compound & system & functional & remark & result \\
\hline
AlCl3 + GeH3 → AlCl2 + GeH3Cl (abstraction, gas phase) & - & r²SCAN-D4//ωB97X-D3(BJ) & the same calculation in ωB97M-V missed its lab check on activation energies; the saddle lies below the separated products & enthalpy barrier at 298 K with respect to the free reactants on the doublet potential energy surface 49.4 kJ/mol \\
α-As2Se3 & iridium replacing arsenic (IrAs), 3-fold Se-coordinated 4e site, d_avg = 2.43 Å, growth conditions minimizing the formation energy, μ_Ir = -1.54 eV and μ_As = -0.34 eV with the elemental references set to zero & r²SCAN+rVV10 with HSE06 band edges & a lower state may be missing; an unsure finite-size correction; not checked against measurements & defect formation energy at the valence band maximum (q = +4) 2.92 eV \\
InGaZnO4 (R3m) with As on 11.1% of the Zn sites (1.4×10²¹ cm⁻³) & crystal with Ga and Zn in separate layers, periodic array of neutral dopants, at the undoped r2SCAN lattice, site symmetry 1, no spin-orbit coupling & HSE06 on r²SCAN geometries & not checked against measurements; another form is close in energy, and other methods may prefer it & doping-induced shift of the lowest level of the split conduction band edge -2.036 eV; fraction of conduction-band-edge spectral weight in the lowest of the split levels 15 %; conduction band edge shift ΔEc on doping (second-lowest split level) 0.081 eV; spectral weight carried by the second-lowest level arising from the conduction-band-edge splitting 82 % \\
InSb (space group F-43m) doped with 2.3×10²⁰ cm⁻³ Si occupying 1.56% of the Sb sublattice & neutral dopants in a periodic supercell, lattice constants fixed at the undoped r2SCAN+rVV10 values, without SOC & LAK on r²SCAN geometries & not checked against measurements & rigid-band EV − EF of the undoped host at the same hole density 0.126 eV; density of states at EF with the host bands unperturbed and EF shifted to give the same hole concentration 2.8e+21 per eV per cm³ \\